| compound | system | theory | remark | Si 2p core-level shift (CLS) referenced to the ideal bulk crystal [eV] | initial-state contribution to the Si 2p core-level shift relative to the perfect crystal [eV] | final-state term of the Si 2p CLS (referenced to the defect-free bulk) [eV] |
|---|---|---|---|---|---|---|
| Si | nearest-neighbor Ga_Si–Bi_Si pair, charge 0, atom: Si with 3 Si at 2.34 Å and 1 Ga at 2.36 Å, 2.4 Å from the defect | r²SCAN ΔSCF | such values missed their lab check; one k-point can split like atoms by about 0.3 eV; the frozen core may make Si's shifts 10 to 20% too large | -0.37 | -0.34 | -0.03 |